Calculated properties

AuInSn2 in P4/mmm / N12 (remark: doubtful) / density of states within about 0.2 eV of the Fermi level: 0.431 states/eV per atom / mean Fermi velocity: 8.542 10⁵ m/s
Co₄Si in I4/m, -1% uniaxial strain along [001] / HSE06 / density of states within about 0.2 eV of the Fermi level: 0.232 states/eV per atom / spin polarisation near the Fermi level: 16.13 % / largest spin moment on one atom: 1.821 μB / energy relative to the unstrained cell: 0.440 meV/atom / uniaxial stress, positive in tension: -1.038 GPa
AgNi₇ in P4/mmm, on the lattice of AgCu7 / r2SCAN / density of states within about 0.2 eV of the Fermi level: 1.223 states/eV per atom / spin polarisation near the Fermi level: -74.73 % / largest spin moment on one atom: 0.835 μB
SnGe in R-3m, +2% biaxial strain in the (0001) plane / SCAN / density of states within about 0.2 eV of the Fermi level: 0.174 states/eV per atom / mean Fermi velocity: 5.113 10⁵ m/s
W2MoSi in P42/mmc / LDA+SOC / density of states within about 0.2 eV of the Fermi level: 0.459 states/eV per atom
GeSn₆C in P3m1, +2.4% biaxial strain in the (0001) plane / LDA / density of states within about 0.2 eV of the Fermi level: 0.297 states/eV per atom
RhCu2Ga in P4/mmm / SCAN / density of states within about 0.2 eV of the Fermi level: 0.212 states/eV per atom / mean Fermi velocity: 7.086 10⁵ m/s
SrIrZn₂ in R3m, -4.5% biaxial strain in the (0001) plane / HSE12s / density of states within about 0.2 eV of the Fermi level: 0.287 states/eV per atom / mean Fermi velocity: 5.446 10⁵ m/s / energy relative to the unstrained cell: 62.53 meV/atom / mean in-plane stress, positive in tension: -9.722 GPa